Computed values

PET-OMat-S (machine-learned potential) predicts that C1 Fe2 P2 Sr2 (C2/m, No. 12) has an isotropic shear modulus μ (Hill approximation) of 45.00 GPa, a Young's modulus E in the Hill approximation of 112.7 GPa, a ν_VRH of 0.252, a longitudinal wave velocity of the polycrystalline aggregate of 5.271 km s⁻¹, a v_t (polycrystal) of 3.034 km s⁻¹ and an elastic-constant Debye temperature T_D of 386.3 K.
SevenNet-l3i5 (machine-learned potential) predicts that Cu2 Ga2 O5 Se2 Sr3 (I4/mmm, No. 139) has an isotropic shear modulus μ (Hill approximation) of 38.10 GPa, a Young's modulus E in the Hill approximation of 99.07 GPa, an elastic tensor component C11 of 139.1 GPa, an elastic tensor component C12 of 91.02 GPa, an elastic tensor component C13 of 51.24 GPa and an elastic tensor component C33 of 103.0 GPa.